{"compound": "SrMg₂Rh₂", "space_group": "P4/mbm", "system": "(100) facet, 11.6 Å thick layer", "method": "HISS", "remark": "doubtful: it includes the strain energy of another functional's geometry", "surface energy γ [J/m^2]": 1.35}
{"compound": "MgPt₈", "space_group": "I4/mmm", "system": "(110) facet, 11.7 Å thick layer", "method": "PET-OMAD-S (machine-learned potential)", "surface energy γ [J/m^2]": 2.01}
{"compound": "CsKCd₂P₂", "space_group": "P3̄m1", "system": "(112̄0) facet, 4.4 Å thick layer", "method": "HSE06", "surface energy γ [J/m^2]": 0.31}
{"compound": "Pd2In3", "space_group": "P-3m1", "system": "(11-20) surface, 4.5 Å film", "method": "SCAN+rVV10", "remark": "doubtful: it includes the strain energy of another functional's geometry", "surface energy γ [J/m^2]": 1.05}
{"compound": "CsRbPdS₂", "space_group": "Imm2", "system": "(100) facet, 11.0 Å thick layer", "method": "r²SCAN", "surface energy γ [J/m^2]": 0.69}
{"compound": "BaNiGa2", "space_group": "Cmcm", "system": "(001) surface, 10.6 Å film", "method": "HSE06", "remark": "doubtful: it includes the strain energy of another functional's geometry", "surface energy γ [J/m^2]": 0.87}
{"compound": "VAu3", "space_group": "P4/nmm", "system": "(110) surface, 11.0 Å film", "method": "HSE06", "remark": "doubtful: it includes the strain energy of another functional's geometry", "surface energy γ [J/m^2]": 1.15}
{"compound": "Au2AgZn", "space_group": "P4/mmm", "system": "(110) surface, 4.2 Å film", "method": "r²SCAN", "surface energy γ [J/m^2]": 0.92}
{"compound": "CsMnInCl₆", "space_group": "P312", "system": "(112̄0) facet, 9.8 Å thick layer", "method": "r²SCAN", "surface energy γ [J/m^2]": 0.20}
{"compound": "RhCoCu2Al6", "space_group": "P3m1", "system": "(11-20) surface, 8.1 Å film", "method": "vdW-DF3-opt2", "remark": "doubtful: it includes the strain energy of another functional's geometry", "surface energy γ [J/m^2]": 1.66}
{"compound": "ScGaN2", "space_group": "Cm", "system": "(010) surface, 8.4 Å film", "method": "CHGNet 0.3.0 (machine-learned potential)", "surface energy γ [J/m^2]": 0.85}
{"compound": "Ni₂CuAl", "space_group": "I4/mmm", "system": "(100) facet, 7.4 Å thick layer", "method": "r2SCAN+rVV10", "surface energy γ [J/m^2]": 2.53}
{"compound": "AgCu", "space_group": "P4/nmm", "system": "(100) facet, 5.7 Å thick layer", "method": "r2SCAN+SOC", "remark": "doubtful: it includes the strain energy of another functional's geometry", "surface energy γ [J/m^2]": 1.34}
{"compound": "ScW", "space_group": "P4/nmm", "system": "(001) surface, 22.5 Å film", "method": "HSE06", "remark": "doubtful: it includes the strain energy of another functional's geometry", "surface energy γ [J/m^2]": 0.78}
{"compound": "B₄PAs₂Sb", "space_group": "R3m", "system": "(112̄0) facet, 5.1 Å thick layer", "method": "HSE06", "remark": "doubtful: it includes the strain energy of another functional's geometry", "surface energy γ [J/m^2]": 1.51}
{"compound": "Zr₅Mo", "space_group": "P4/mmm", "system": "(101) facet, 9.5 Å thick layer", "method": "r²SCAN", "surface energy γ [J/m^2]": 1.89}